Computed values

HSE06+D3 run on tetragonal CuBe2GaTe4 (space group I-4) finished: calculated band gap = 1.59 eV
PBE run on cubic SrAc3(100) surface (space group Pm-3m) finished: surface energy = 0.59 J/m2
BEEF-vdW run on hexagonal TiTcGe (space group P-62m) finished: volume = 15.2 Å³/atom
HSE06 run on rhombohedral CrZr6I12 (space group R-3) finished: calculated band gap = 1.59 eV
r2SCAN+rVV10 run on CaThSi2 (space group Pmmn), (001) surface finished: surface energy = 0.69 J/m2
HSE (33% exact exchange) defect energies in mass action run on CuI grown at 350 °C (anion share 0.7) with Zn at a doping level of 10^16 cm⁻³ finished: log10 of the holes per cm³ = 19.96
r2SCAN run on Ba2Sc2O5 (space group Ima2) finished: volume = 16.3 Å³/atom
r2SCAN+rVV10 run on tetragonal IrB2 (iridium diboride) (space group I4/mmm) finished: density = 12.69 g/cm³, cohesive energy = 6.76 eV/atom, states at Fermi level = 0.33 per eV per atom
r2SCAN run on CaCuAs (space group P63/mmc), (10-12) surface finished: surface energy = 0.92 J/m2
HSE06 run on ellisite (Tl3AsS3) (space group R3m) finished: calculated band gap = 1.72 eV
r2SCAN run on orthorhombic PrPtGeSi2 (space group Imm2) (remark: 4f levels left out) finished: calculated band gap = 0.00 eV
a learned potential run on half-Heusler TiFeSb, pair: Fe Ti finished: cost of the cheapest exchange of two atoms by a learned potential = 2.74 eV, height of the lowest other order in a small cell by a learned potential = 281 meV per atom
VASP (PBEsol) run on beryllium-doped GaAs containing 25 mol% AlAs, with a dopant concentration of 10^18.8 cm⁻³, after growth in 10^−1 bar of hydrogen at 400 °C and anion share 0.55 followed by annealing at 400 °C finished: log10 of the holes per cm³ = 18.80, supersaturation = -0.321 eV
r2SCAN run on tetragonal ReOsSi3(102) surface (space group P-4c2), different surface termination finished: surface energy = 1.58 J/m2
r2SCAN+rVV10 run on tetragonal BaWS4 (space group I-4) finished: volume = 25.7 Å³/atom
VASP (PBEsol with hybrid band edges) run on sodium-doped SnS (10^19.43 cm⁻³) codoped with germanium (10^20.7 cm⁻³) and grown at T = 200 °C with anion share 1 (remark: an upper limit) finished: log10 of the compensating charge per cm³ = 12
r2SCAN+rVV10 run on monoclinic ThSnF6 (space group P2_1/m) finished: calculated band gap = 4.92 eV
PBE run on tetragonal LuZrSb(001) surface (space group P4/nmm) finished: surface energy = 0.84 J/m2
r2SCAN run on 2H-AuAlO2 (space group P6_3/mmc) finished: formation energy = -2.08 eV/atom
r2SCAN+rVV10 run on tetragonal Tl3IBr2 (space group P4/mmm) finished: net magnetic moment = 0.00 μB/atom
r2SCAN run on tetragonal ThFe2Ge2 (space group I4/mmm) finished: largest atomic moment = 2.61 μB, magnetisation = 0.00 T, size of the spin polarisation at Fermi level = 0.0 %, lead of parallel spins over the best other order = -11 meV per magnetic atom
VASP (RPBE) run on Ag3Cu/Pt/Au(111) (ε = −0.2%, T = 190 °C) finished: d-band centre = -3.39 eV, lowest exchange energy with the second layer = -0.03 eV, CO adsorption energy = -0.829 eV, M-CO stretch of atop CO = 404 cm⁻¹, C-O stretch of atop CO = 2025 cm⁻¹
r2SCAN+rVV10 run on TaP (space group I41md) finished: net magnetic moment = 0.00 μB/atom
r2SCAN run on tetragonal LaIr4B4 (space group P4_2/n), interstitial H atom (H_i) finished: binding energy of one added H atom = -0.76 eV, volume that one added H atom takes up = 3.1 Å³, change of the cell's net moment with one H atom added = 0.00 μB